Calculations on rhombohedral La2PTe (#166) with r2SCAN+rVV10 yield an electronic density of states at the Fermi level N(E_F) of 0.44 per eV per atom.
With DFT (r2SCAN), we obtain for tetragonal USiSe (#139) an electronic density of states at the Fermi level N(E_F) of 0.71 per eV per atom.
With DFT (r2SCAN), we obtain for tetragonal Sr2Cu3AgP4 (#115) an electronic density of states at the Fermi level N(E_F) of 0.38 per eV per atom.
Calculations on Y2Hf4Al3C3 (C2/c) with DFT (r2SCAN) yield an electronic density of states at the Fermi level N(E_F) of 0.32 per eV per atom.
With DFT (r2SCAN), we obtain for monoclinic Ba3Sr4Ca2 (#12) an electronic density of states at the Fermi level N(E_F) of 0.85 per eV per atom.
Calculations on orthorhombic ZrTi2Mn (#71) with DFT (r2SCAN) yield an electronic density of states at the Fermi level N(E_F) of 0.63 per eV per atom.
Calculations on Ni3Ir2B2 (C2/m) with DFT (r2SCAN) yield an electronic density of states at the Fermi level N(E_F) of 0.78 per eV per atom.
With r2SCAN+rVV10, we obtain for monoclinic BiIn2SnSe4 (#10) an electronic density of states at the Fermi level N(E_F) of 0.34 per eV per atom.